Computed values

PBEsol gives orthorhombic SnCdSb2 in #25 a relative energy E_rel (reference: I-42d ordering) of 16.07 meV/atom.